DFT results

BLYP predicts that Sr2Cu3O5 (space group #65) (remark: doubtful: it includes the strain energy of another functional's geometry) has a formation energy per atom of -1.6 eV atom⁻¹. SevenNet-l3i5 (machine-learned potential) predicts that the (010) surface of LaHS2 (space group #11) (13.2-Å-thick slab) has a surface energy σ of 0.4 J m-2. r2SCAN+SOC predicts that LaPt2Ge (space group #62) (remark: doubtful: it includes the strain energy of another functional's geometry) has a formation energy per atom of -1.0 eV atom⁻¹. DFT-HSE06 predicts that Ru3GeSi2 (space group P4/mmm) has a mean density of states in a window of roughly ±0.2 eV centred on EF of 0.120 states/eV per atom. DFT-r2SCAN predicts that Sc5As4Se (space group #71) has a unit cell dimension a of 3.871 angstrom, a b-axis lattice constant of 5.464 angstrom, a unit-cell edge length c of 19.37 angstrom, a mass per unit volume of 4.892 g/cm3, an avg. NN distance rNN of 2.707 angstrom and a minimum nearest-neighbour distance of 2.676 angstrom. MACE-MPA-0 (machine-learned potential) predicts that CaPd2Au4 (space group #139) has a Voigt–Reuss–Hill shear modulus of 28.61 GPa, a polycrystalline Young's modulus (Hill) of 78.52 GPa, a C11 of 132.1 GPa, a C12 of 102.8 GPa, a C13 of 68.36 GPa and a C33 of 177.1 GPa. DFT-HSE06 gives Ca2IrRhZn4 (space group Amm2) a mean density of states in a window of roughly ±0.4 eV centred on EF of 0.353 states/eV per atom and a highest Γ-point phonon frequency of the simulation cell of 205.5 cm⁻¹. DFT-r2SCAN gives the (100) surface of Pt2CuAl (space group I4/mmm) (6.0 Å film) a mean density of states in a window of roughly ±0.2 eV centred on EF of 0.348 states/eV per atom. DFT (LDA) predicts that the (010) surface of MnFe2Ni3 (space group #38) (5.2-Å-thick slab) has a mean density of states in a window of roughly ±0.2 eV centred on EF of 1.252 states/eV per atom and a highest spin magnetic moment among all atomic sites of 3.877 μB. DFT-PBEsol gives a thin (110)-oriented layer of ThIrBi (thickness ≈ 7 Å) an electron work function of 3.6 eV. DFT-HSE06 predicts that zircon-type gadolinium vanadate has a calculated band gap Eg of 4.5 eV. DFT-HSE06 predicts that Ag4Hg2Ge2PS7 (space group #44) (closely spaced dopants) (remark: doubtful: it includes the strain energy of another functional's geometry) has an E_int of the pair (< 0 for attraction) of 0.118 eV.